RhTi (P4/mmm) ((001) biaxial strain, ε∥ = +3.6%, ε⊥ = 0) was studied in DFT (r2SCAN), where its DOS near EF (about ±0.2 eV) equals 1.266 states/eV per atom, its average vF equals 3.401 10⁵ m/s, its E(ε) − E(0) equals 45.16 meV/atom and its mean in-plane stress σ∥ (positive = tensile) equals 12.96 GPa.
Within DFT (PBE), AuNiNdSi3 (P-6m2) is found to have a computed energy gap of 0.00 eV.
GaInAl2S6 (R3) was studied in MACE-MPA-0 (machine-learned potential), where its K0 equals 86 GPa.
Mg4Se3S (Pm-3m) (applied [001]–[110] shear of +3.6%) was studied in DFT (PBE), where its static dielectric constant κ equals 23.3.
Within PET-OMAD-S+D3(BJ) (machine-learned potential), Zn2Hg2S3Se (Pm) is found to have an E_form of -0.46 eV/atom.
Experiment gives C (diamond, Fd-3m) an electron mass of 0.386 m_e (single crystal, conductivity, time-resolved cyclotron resonance). Within DFT (PBEsol), lonsdaleite (C) (P63/mmc) is found to have an electron band mass of 0.37 m_0.
Within DFT (PBE), Sn2Ge2SeTe3 (Cm) (+0.75% strain applied along the [001] axis) (remark: doubtful: the gap is so narrow that the bands may be inverted) is found to have a hole effective mass mh* harmonically averaged over directions of 0.337 m_0.
Within DFT (PBE), SnGeTeSe (Cm) is found to have an average volume per atom of 28.4 Å³ per atom.
Al2InGaO6 (R3) (+0.8% uniaxial strain along [11-20]) was studied in DFT (PBEsol), where its E(ε) − E(0) equals 0.532 meV/atom and its stress along the uniaxial loading direction (positive for tension) equals 2.441 GPa.
IrCoPt2Si8 (R3m) was studied in PW91, where its DOS near EF (about ±0.4 eV) equals 0.217 states/eV per atom.
Within DFT (LDA), Sn2Ge5Si (I-42m) (biaxially strained by +1% in the (001) plane) is found to have an average volume per atom of 24.4 Å³ per atom.
Within DFT (PBEsol), MgCaAsI (Pmm2) is found to have a lowest zone-centre optic mode frequency (negative when imaginary) of 32.53 cm⁻¹, an average electronic part of the relative permittivity of 5.513 and a mean long-wavelength refractive index of 2.348.